Calculated properties

PBEsol predicts that the (001) face of Y2HfP3 (space group I4/mmm) (d_slab = 16.3 Å) has a specific surface energy of 0.87 J m⁻².

r2SCAN predicts that Y7Ni2Te2 (space group Imm2) has a V/N of 26.6 Å³ per atom.

SevenNet-l3i5 (machine-learned potential) gives the (001) face of Ag3Sn4 (space group C2/m) (d_slab = 11.1 Å) a specific surface energy of 0.48 J m⁻².

PBEsol predicts that the (100) face of CaRhPtGa2 (space group P4/nmm) (d_slab = 8.5 Å) has a N(E) within ~0.2 eV of EF of 0.408 states/eV per atom.